{"formula": "Cd2Nb2O7", "sg": "C2/m", "xc": "MACE-MPA-0 (machine-learned potential)", "VRH shear modulus G [GPa]": 15.29, "E_Hill [GPa]": 42.78, "VRH Poisson's ratio": 0.399, "polycrystalline P-wave velocity [km/s]": 4.343, "shear sound speed (polycrystalline) [km/s]": 1.780, "Debye temperature from elastic constants [K]": 236.3}
{"formula": "BiBa2PO6", "sg": "#225", "xc": "GGA-PBEsol", "ΔHf [eV/atom]": -2.28}
{"formula": "GaZnRh2Ti2", "sg": "#12", "xc": "DFT-LDA", "mean density of states in a window of roughly ±0.2 eV centred on EF [states/eV per atom]": 0.612}
{"formula": "Mo2Ti2Nb3", "sg": "#166", "xc": "r²SCAN", "elastic constant C33 [GPa]": 261.7, "elastic constant C44 [GPa]": 57.66, "VRH Poisson's ratio": 0.362, "polycrystalline P-wave velocity [km/s]": 5.533, "shear sound speed (polycrystalline) [km/s]": 2.572, "Debye temperature from elastic constants [K]": 336.1}
{"formula": "ordered Al0.5Ga0.5NbO4", "sg": "#8", "xc": "GLLB-SC", "remark": "doubtful", "harmonic average of the effective mass of holes over crystal directions [m_0]": 3.198}
{"formula": "WGa3Sc3O12", "sg": "#146", "xc": "CHGNet 0.3.0+D3(BJ) (machine-learned potential)", "remark": "without LO-TO splitting", "highest-frequency Γ mode without LO–TO splitting [cm^-1]": 824}
{"formula": "CHCl3", "sg": "#173", "case": "3 GPa", "xc": "r2SCAN+D3(BJ)", "effective mass of electrons [m_0]": 1.26}
{"formula": "ZnLiPtPd", "sg": "#139", "case": "in the unit cell of PdPtAuZn", "xc": "GGA-PBEsol", "bulk modulus B0 [GPa]": 33}
{"formula": "Co4ZnGa3", "sg": "P4/mmm", "xc": "r²SCAN", "elastic constant C33 [GPa]": 292.2, "elastic constant C44 [GPa]": 131.6, "VRH Poisson's ratio": 0.278, "polycrystalline P-wave velocity [km/s]": 6.018, "shear sound speed (polycrystalline) [km/s]": 3.337, "Debye temperature from elastic constants [K]": 490.8}
{"formula": "C16H24B2P2", "sg": "#2", "case": "0.5 GPa", "xc": "mBEEF", "effective mass of electrons [m_0]": 2.24}
{"formula": "ordered CaCd0.5Zn0.5Se2", "sg": "#121", "xc": "HSE", "calculated min. direct gap [eV]": 2.664}
{"formula": "SnInIrCa", "sg": "#36", "case": "2 GPa", "xc": "r²SCAN", "mean atomic volume [Å³/atom]": 21.8}
{"formula": "arsenopyrite-type RhSb2", "case": "under uniaxial strain of -2.4% in the [100] direction", "xc": "HSE", "calculated bandgap energy [eV]": 0.16}
{"formula": "Ba2MgAgAl4", "sg": "C2/m", "xc": "r2SCAN+SOC", "calculated bandgap energy [eV]": 0.00}
{"formula": "YScH2ClI3", "sg": "P3m1", "xc": "r2SCAN+D3(BJ)", "ΔHf [eV/atom]": -1.57}
{"formula": "TiFeO3", "sg": "#62", "case": "in the unit cell of CdTiO3", "xc": "r²SCAN", "mean nearest-neighbour distance [angstrom]": 2.025, "mean bond length between the Fe site and its 8 nearest neighbours [angstrom]": 2.443}